Computed values

At the HSE06 + spin-orbit coupling level, electrons in CsTeF5 in Pnma shows a Seebeck coefficient S at T = 900 K and doping concentration 1e+18 cm⁻³ of -644 μV K⁻¹, a Seebeck coefficient S at T = 900 K and doping concentration 1e+19 cm⁻³ of -446 μV K⁻¹, a Seebeck coefficient S at T = 900 K and doping concentration 1e+20 cm⁻³ of -253 μV K⁻¹ and a Seebeck coefficient S at T = 900 K and doping concentration 1e+21 cm⁻³ of -82 μV K⁻¹. At the r2SCAN + spin-orbit coupling level, p-type transport in K<sub>2</sub>Pt(IO<sub>3</sub>)<sub>6</sub> in R-3, no. 148 (remark: The holes are so heavy that they may hop rather than move in bands, which the calculation assumes) shows a Seebeck coefficient S at T = 900 K and doping concentration 1e+18 cm⁻³ of 740 μV K⁻¹, a Seebeck coefficient S at T = 900 K and doping concentration 1e+19 cm⁻³ of 542 μV K⁻¹, a Seebeck coefficient S at T = 900 K and doping concentration 1e+20 cm⁻³ of 342 μV K⁻¹ and a Seebeck coefficient S at T = 900 K and doping concentration 1e+21 cm⁻³ of 133 μV K⁻¹. According to r2SCAN + spin-orbit coupling, mobile electrons in HgZnS<sub>2</sub> in P-4m2, no. 115 has a Seebeck coefficient S at T = 900 K and doping concentration 1e+18 cm⁻³ of -370 μV K⁻¹, a Seebeck coefficient S at T = 900 K and doping concentration 1e+19 cm⁻³ of -191 μV K⁻¹ and a Seebeck coefficient S at T = 900 K and doping concentration 1e+20 cm⁻³ of -69 μV K⁻¹. At the HSE06 + spin-orbit coupling level, p-type transport in tetragonal barium yttrium tantalate shows a Seebeck coefficient S at T = 900 K and doping concentration 1e+18 cm⁻³ of 863 μV K⁻¹, a Seebeck coefficient S at T = 900 K and doping concentration 1e+19 cm⁻³ of 665 μV K⁻¹, a Seebeck coefficient S at T = 900 K and doping concentration 1e+20 cm⁻³ of 466 μV K⁻¹ and a Seebeck coefficient S at T = 900 K and doping concentration 1e+21 cm⁻³ of 268 μV K⁻¹. According to r2SCAN + spin-orbit coupling, mobile electrons in AgInP<sub>2</sub>Se<sub>6</sub> in P-31c, no. 163 (remark: The undoped crystal's own electrons and holes change the coefficient by 10 μV/K or more up to 10¹⁸ per cm³ at 900 K, and the second set's often at heavier doping and lower temperature too. Those values hang on the gap, and on giving electrons and holes the same relaxation time. r2SCAN usually makes a gap too narrow. HSE06 gives these bands a gap of 1.42 eV) has a Seebeck coefficient S at T = 900 K and doping concentration 1e+18 cm⁻³ of -435 μV K⁻¹, a Seebeck coefficient S at T = 900 K and doping concentration 1e+19 cm⁻³ of -264 μV K⁻¹ and a Seebeck coefficient S at T = 900 K and doping concentration 1e+20 cm⁻³ of -117 μV K⁻¹. At the HSE06 + spin-orbit coupling level, electrons in BaBOF3 in P21/c shows a Seebeck coefficient S at T = 900 K and doping concentration 1e+18 cm⁻³ of -575 μV K⁻¹, a Seebeck coefficient S at T = 900 K and doping concentration 1e+19 cm⁻³ of -379 μV K⁻¹, a Seebeck coefficient S at T = 900 K and doping concentration 1e+20 cm⁻³ of -200 μV K⁻¹ and a Seebeck coefficient S at T = 900 K and doping concentration 1e+21 cm⁻³ of -103 μV K⁻¹. According to r2SCAN + spin-orbit coupling, p-type transport in BiGa<sub>2</sub>S<sub>4</sub> in P4/nnc, no. 126 has a Seebeck coefficient S at T = 900 K and doping concentration 1e+18 cm⁻³ of 785 μV K⁻¹, a Seebeck coefficient S at T = 900 K and doping concentration 1e+19 cm⁻³ of 587 μV K⁻¹, a Seebeck coefficient S at T = 900 K and doping concentration 1e+20 cm⁻³ of 389 μV K⁻¹ and a Seebeck coefficient S at T = 900 K and doping concentration 1e+21 cm⁻³ of 191 μV K⁻¹. According to HSE06 + spin-orbit coupling, holes in BaCa(SO4)2 in P-3m1 has a Seebeck coefficient S at T = 900 K and doping concentration 1e+18 cm⁻³ of 821 μV K⁻¹, a Seebeck coefficient S at T = 900 K and doping concentration 1e+19 cm⁻³ of 622 μV K⁻¹, a Seebeck coefficient S at T = 900 K and doping concentration 1e+20 cm⁻³ of 425 μV K⁻¹ and a Seebeck coefficient S at T = 900 K and doping concentration 1e+21 cm⁻³ of 233 μV K⁻¹.